First-principles data

Sr3Sn2O7 [Cmcm, no. 63] by r²SCAN (remark: has imaginary modes; without LO-TO splitting) => highest zone-center phonon 768 cm-1
MnC12N4H8Se2Cl2 [P-1, no. 2] by r2SCAN+rVV10 (remark: without LO-TO splitting) => highest zone-center phonon 3211 cm-1